When CdPbO3 [R-3] is calculated with r²SCAN, the ρ_calc is 8.720 g/cm^3, the average nearest-neighbor distance ⟨d_NN⟩ is 2.167 Å, the a is 5.679 Å, the cell length c is 15.04 Å and the ⟨d_NN⟩ (Pb site, 6-fold coordination) is 2.199 Å. When Sc3Hf2ZrIr6 [C2/m] is calculated with PET-MAD-S 1.6 (machine-learned potential), the Hill-averaged shear modulus G_H is 59.91 GPa, the E_Hill is 160.7 GPa, the max. Γ phonon freq. (computed cell) is 259.0 cm-1, the ΔH_mix relative to ScHfIr₂ (Cmmm) and ScZrIr₂ (Cmmm) is -0.245 meV atom⁻¹, the isotropic Poisson ratio (VRH) is 0.341 and the longitudinal wave speed c_L in a polycrystal is 4.212 km s⁻¹. When hexagonal MoZrC₂ [P6₃/mmc] is calculated with r²SCAN, the ρ_calc is 7.675 g/cm^3, the average nearest-neighbor distance ⟨d_NN⟩ is 2.231 Å, the a is 3.151 Å, the cell length c is 10.63 Å and the ⟨d_NN⟩ (Zr site, 6-fold coordination) is 2.299 Å. We ran LDA (VWN) on orthorhombic PbTi₂ [Cmcm] and found that its calculated electronic band gap is 0.00 eV. In the lab, InSb (zincblende, F-43m) shows a band gap of 0.18 eV (298 K). When wurtzite indium(III) antimonide is calculated with M06-2X, the calculated electronic band gap is 2.81 eV. We ran PBEsol on orthorhombic CaSrKRbSb₂ [Pmm2] and found that its calculated electronic band gap is 1.37 eV. When Te2Se [R3m] (at 1 GPa) is calculated with HSE06+D3(BJ), the calculated electronic band gap is 0.61 eV. When monoclinic As₂OSe₂ [P2₁] is calculated with SevenNet-0+D3(BJ) (machine-learned potential), the Hill-averaged shear modulus G_H is 9.42 GPa, the E_Hill is 25.15 GPa, the max. Γ phonon freq. (computed cell) is 683.2 cm-1 and the isotropic Poisson ratio (VRH) is 0.335.